Calculated properties

MoBr4 adsorbed on Si-terminated Mo3Si(110) precovered with 7.4 Cl per nm², 1.35 nm² cell | r2SCAN+rVV10//rev-vdW-DF2 (remark: the same calculation in rev-vdW-DF2 missed its lab check on clean surfaces; the layer rearranges into a higher form than its reference, and a lower one may exist) | binding energy to the surface (negative if bound) -0.88 eV
AlF adsorbed on the Rh(100) surface | rev-vdW-DF2 (remark: this method missed its lab check) | binding energy to the surface (negative if bound) -3.61 eV | ΔE$_{f}$ (vs. Al(s), HF(g), H$_{2}$(g)) -3.56 eV